According to LDA, Al₂AsSb (R3m, rhombohedral) has a volume of 25.3 Å^3/atom. According to PBEsol, platinum (Pt) (Fm3̄m, cubic) (ε_biax = +1.6% in the (001) plane) has a density of states within about 0.2 eV of the Fermi energy of 1.794 states/eV per atom, a ⟨vF⟩ of 4.247 10⁵ m/s, a total energy per atom referenced to zero strain of 5.432 meV/atom and a mean in-plane stress σ∥ (positive = tensile) of 3.485 GPa. According to PBE, BaHf₄O₁₂PbSr₂ (I4/mmm, tetragonal) (ε_biax = +0.5% in the (001) plane) has an effective mass of electrons of 0.82 m0. According to revPBE+D3(BJ), InGa3Se4 (P3m1) (+2.4% uniaxial strain along [11-20]) has a volume of 26.1 Å^3/atom. At the r2SCAN level, a 2D slab of GeSb₂SeTe₃ (remark: doubtful: it includes the strain energy of another functional's geometry) shows a formation energy per atom of -0.13 eV/atom. According to PBE, MgZn4O5 (R3m) has a directionally averaged hole effective mass (harmonic mean) of 0.552 m0. At the CHGNet 0.3.0 (machine-learned potential) level, hexagonal Li3P (P63/mmc) (+1% biaxial strain in the (0001) plane) shows a total energy per atom referenced to zero strain of 0.741 meV/atom and a mean in-plane stress σ∥ (positive = tensile) of 0.831 GPa. According to LDA, AsBiCaMg₂ (P3m1, trigonal) has a directionally averaged hole effective mass (harmonic mean) of 0.196 m0. At the HSE06@PBE level, CsLiNb₂O₆ (R32, rhombohedral) shows a calculated lowest direct bandgap of 3.391 eV. At the PBEsol level, CdLi₂O₄Si (C2/m, monoclinic) (ε_biax = +2.4% in the (001) plane) (remark: doubtful) shows a directionally averaged hole effective mass (harmonic mean) of 1.329 m0. According to PBEsol, O₆Sr₂TiZr (P4mm, tetragonal) has a formation energy per atom of -3.28 eV/atom. According to rev-vdW-DF2, SnZrMoSe6 (P3m1) has a volume of 23.7 Å^3/atom. At the r2SCAN+rVV10 level, Bi₂Ga₂GeTe₇ (P3m1, trigonal) (under an applied pressure of 1.5 GPa) (remark: doubtful: two programs disagree under rev-vdW-DF2) shows a unit-cell parameter c of 23.34 Å. According to SCAN, MoO₆W (C2/m, monoclinic) has a volume of 12.9 Å^3/atom. At the PBEsol level, NbO₅Ta (P2₁/m, monoclinic) ([100]–[010] shear strain: +1.12%) shows a directionally averaged hole effective mass (harmonic mean) of 2.280 m0, a total energy per atom referenced to zero strain of 0.306 meV/atom and a shearing stress of 0.646 GPa. At the SCAN level, AgInPdTi (F4̄3m, cubic) shows a density of states within about 0.2 eV of the Fermi energy of 0.567 states/eV per atom and a ⟨vF⟩ of 3.321 10⁵ m/s.